[LAK ΔSCF on r²SCAN geometries] amorphous In-Ga-Zn-O (In:Ga:Zn = 5:1:6), Zn atom (neighbours O at 1.93, 1.94 and 2.05 Å; H at 1.66 Å; nearest metal Zn at 2.92 Å; 1.66 Å from the defect) at interstitial H (charge -1; as H on metal; nearest metals Zn at 1.7 Å, In at 2.0 Å, In at 2.6 Å, Zn at 3.0 Å and Ga at 3.1 Å) (remark: not checked against measurements; a learned potential made the glass; usually not the lowest form at this charge; without the cell's charged background, about 0.2 eV higher per unit of positive charge): zinc 2p core-level binding energy minus its mean value in the film without defects = 0.14 eV
[HSE06 ΔSCF on r²SCAN geometries] low-density a-InGaZnO4 model with ρ = 4.75 g·cm⁻³, Zn atom (with a share of the trapped electrons; neighbours O at 1.87 and 1.93 Å; nearest metal In at 2.57 Å; 2.35 Å from the defect) at an O vacancy (charge 0; the missing O was bonded to 1 In, 1 Ga and 2 Zn; nearest metals Zn at 2.1 Å, Ga at 2.2 Å, In at 2.3 Å, Zn at 2.4 Å and Zn at 3.0 Å) (remark: not checked against measurements; a learned potential made the glass): zinc 2p core-level binding energy minus its mean value in the film without defects = 0.03 eV
[r²SCAN ΔSCF] wurtzite ZnO (P63mc), interstitial H, charge +1, atom: Zn with 4 O at 1.91 to 2.26 Å and 3 Zn at 2.74 Å, 2.1 Å from the defect (remark: such values missed their lab check, which had only other elements): binding-energy shift of the Zn 2p photoemission peak from its position in the defect-free material = 1.10 eV, Zn 2p initial-state CLS vs. defect-free bulk = 1.36 eV, final-state relaxation contribution to the Zn 2p BE shift from the perfect-lattice value = -0.26 eV
[r²SCAN ΔSCF] amorphous In-Zn-O with In:Zn = 1:3, Zn atom (neighbours O at 1.95, 1.95 and 2.00 Å; H at 1.58 Å; nearest metal Zn at 2.83 Å; 1.58 Å from the defect) at an O vacancy holding two H (charge 0; as two H on metals; the missing O was bonded to 1 In and 3 Zn; nearest metals Zn at 1.9 Å, Zn at 2.1 Å, Zn at 2.2 Å, In at 2.3 Å and Zn at 3.0 Å) (remark: not checked against measurements; a learned potential made the glass): zinc 2p core-level binding energy minus its mean value in the film without defects = 0.23 eV
[HSE06 ΔSCF on r²SCAN geometries] amorphous Ga-Zn oxide (Ga:Zn = 1:5), Zn atom (neighbours O at 1.90, 1.92 and 1.94 Å; nearest metal Zn at 2.91 Å; 2.26 Å from the defect) at an O vacancy (charge +2; the missing O was bonded to 1 Ga and 3 Zn; nearest metals Zn at 2.3 Å, Zn at 2.4 Å, Ga at 2.7 Å, Zn at 2.7 Å and Zn at 3.2 Å) (remark: not checked against measurements; a learned potential made the glass; without the cell's charged background, about 0.2 eV higher per unit of positive charge): zinc 2p core-level binding energy minus its mean value in the film without defects = 1.36 eV
[LAK ΔSCF on r²SCAN geometries] amorphous In-Zn-O with In:Zn = 1:5, Zn atom (neighbours O at 1.95, 1.99 and 2.01 Å; H at 1.63 Å; nearest metal Zn at 2.81 Å; 1.63 Å from the defect) at an O vacancy holding one H (charge -1; as H on metal; the missing O was bonded to 4 Zn; nearest metals Zn at 1.8 Å, Zn at 1.9 Å, Zn at 2.2 Å, Zn at 2.8 Å and Zn at 3.4 Å) (remark: not checked against measurements; a learned potential made the glass; it may ionize in a larger cell; metals trap two of the electrons, and in HSE06 such forms are almost never as stable as charge +1; without the cell's charged background, about 0.2 eV higher per unit of positive charge): zinc 2p core-level binding energy minus its mean value in the film without defects = -0.13 eV